{"formula": "delafossite CuRhO2", "sg": "R-3m", "case": "(01-12) surface", "xc": "the study of adsorption in HSE06 (starting from r²SCAN's structures)", "ΔE_ads(CO) at the HSE06 level [eV]": -1.67}